Computed values

| Compound | Space group | Method | Remark | Result |
|---|---|---|---|---|
| TiB2(10-12) (P6/mmm)/Cu2ZnGeTe4(001) (I-4) | - | r2SCAN+rVV10 | - | minimum interfacial distance 2.02 Å; interface dipole potential step ΔV -1.81 eV |
| ZrMo2(111) (Fd-3m)/SrSi6N8(010) (Imm2) | - | r2SCAN+rVV10 | - | minimum interfacial distance 2.19 Å; interface dipole potential step ΔV 0.346 eV |
| NiAl(110) bonded to Mg-terminated KMgF3(001) | - | r2SCAN+rVV10 with HSE06 band edges | - | electron Schottky barrier 4.24 eV |
| amorphous SiO2/HfO2 stack with an oxide layer whose cations are 50% cesium and 50% scandium | - | DFT-r2SCAN | a learned potential made the glass | threshold voltage shift -1.00 V; thickness increment Δt 3.02 Å; energy per cation relative to the crystalline oxide -0.905 eV |
| LiSe2Si | P-1, No. 2 | DFT-r2SCAN | - | work of adhesion W_ad on Ag(111) (r2SCAN) 0.27 J/m2; r²SCAN-calculated excess energy per unit area of the interface with Ag(111) 0.81 J/m2; wetting ratio with the silver (111) surface calculated using the r²SCAN meta-GGA 0.15 |
| CaSe(100) (Fm-3m)/WSe2(0001) (P63/mmc) heterostructure | - | r2SCAN+rVV10 with HSE06 band edges | - | valence band offset (CaSe relative to WSe2) 0.0788 eV; conduction band offset (CaSe relative to WSe2) 1.51 eV |
| 1L-Mo0.75W0.25Se2/1L-MoS2 | - | r2SCAN+rVV10 with HSE06 band edges | this method failed a lab check: barrier for holes | valence band offset (MoS2 relative to Mo0.75W0.25Se2) -0.687 eV |
| Nb5Te4(110) (I4/m)/Al(111) (Fm-3m) | - | r2SCAN+rVV10 | - | ideal work of separation (W_sep) 0.912 J/m2; minimum interfacial distance 2.82 Å; contact potential difference Φ(Nb5Te4) − Φ(Al) -0.0567 eV |
| I41/a BaMoO4(112) on R3m Sb2TeSe2(0001) | - | r2SCAN+rVV10 | - | ideal work of separation (W_sep) 0.366 J/m2; minimum interfacial distance 2.91 Å; interface dipole potential step ΔV 0.293 eV |
| monolayer phosphorene on Re(0001) | - | r2SCAN+rVV10 | the sheet didn't stay whole | W_ad (unrelaxed) 4.10 J/m2; vertical distance between the monolayer and the surface 2.06 Å; contact work function 5.11 eV; ΔE_vac on adding the sheet -0.689 eV |
| P41212 TeO2(101) on P42/mnm SnO2(110) | - | r2SCAN+rVV10 with HSE06 band edges | - | valence band offset (TeO2 relative to SnO2) 1.14 eV; conduction band offset (TeO2 relative to SnO2) 2.41 eV |
| Cu(100) (Fm-3m)/MgS(100) (Fm-3m) | - | r2SCAN+rVV10 | - | minimum interfacial distance 2.59 Å; interface dipole potential step ΔV 1.44 eV |
| R-3m CdCN2(01-12) on Pca21 ZrO2(110) | - | r2SCAN+rVV10 | - | ideal work of separation (W_sep) 1.72 J/m2; minimum interfacial distance 2.26 Å; interface dipole potential step ΔV 0.367 eV |
| 1L-PtTeS/1L-In2Se3-tet | - | r2SCAN+rVV10 with HSE06 band edges | unreliable, as it has next to no gap | conduction band offset (PtTeS relative to In2Se3-tet) -1.09 eV |
| P42/mnm MgF2(100) on C2/m Al2O3(100) | - | r2SCAN+rVV10 with HSE06 band edges | - | valence band offset (MgF2 relative to Al2O3) -2.79 eV; conduction band offset (MgF2 relative to Al2O3) 0.200 eV |
| Pnnm CuSe2(101) on Fm-3m ZrN(100) | - | r2SCAN+rVV10 | - | ideal work of separation (W_sep) 2.11 J/m2; minimum interfacial distance 2.62 Å; contact potential difference Φ(CuSe2) − Φ(ZrN) 3.17 eV |
| Pb2ZrTiO6(100) (I4mm) [perovskite (110)]/Rb2Se(110) (Fm-3m) | - | r2SCAN+rVV10 | - | ideal work of separation (W_sep) 0.921 J/m2; minimum interfacial distance 2.71 Å; interface dipole potential step ΔV 1.83 eV |
| PbSn0.5Ti0.5O3/SrSnO3 heterojunction (substrate: SrSnO3(001)) | - | a dielectric-dependent hybrid + SOC | - | valence band offset (PbSn0.5Ti0.5O3 relative to SrSnO3) 1.34 eV; calculated E_g(PbSn0.5Ti0.5O3) 3.15 eV; calculated E_g(SrSnO3) 4.28 eV |
| Rh(100) (Fm-3m)/NiSi(011) (Pnma), coincidence cell 3 | - | r2SCAN+rVV10 | - | ideal work of separation (W_sep) 4.36 J/m2; minimum interfacial distance 2.28 Å; contact potential difference Φ(Rh) − Φ(NiSi) 0.447 eV |
| Pbca ZnSb(100) on Fd-3m Si(110) | - | r2SCAN+rVV10 with HSE06 band edges | - | valence band offset (ZnSb relative to Si) 0.218 eV |
| HfMo2(110) (Fd-3m)/NaInSe2(01-12) (R-3m) | - | r2SCAN+rVV10 with HSE06 band edges | this method failed a lab check: a barrier's change between two metals on one substrate | electron Schottky barrier -0.0642 eV; hole Schottky barrier 1.85 eV |
| YPd3(100) (Pm-3m)/Ru(10-10) (P63/mmc) | - | r2SCAN+rVV10 | - | ideal work of separation (W_sep) 3.82 J/m2; minimum interfacial distance 2.45 Å; contact potential difference Φ(YPd3) − Φ(Ru) -0.0363 eV |
| 1L-WSTe/1L-PtTeS | - | r2SCAN+rVV10 | unreliable, as it has next to no gap | interlayer binding energy per unit area 19.4 meV/Å^2; vertical distance between the layers 3.51 Å; potential step due to the interface dipole -1.12 eV |
| RuP2(101) (Pnnm)/Ba2ZnO3(001) (C2/c) heterostructure | - | r2SCAN+rVV10 with HSE06 band edges | - | valence band offset (RuP2 relative to Ba2ZnO3) 2.19 eV; conduction band offset (RuP2 relative to Ba2ZnO3) -1.23 eV |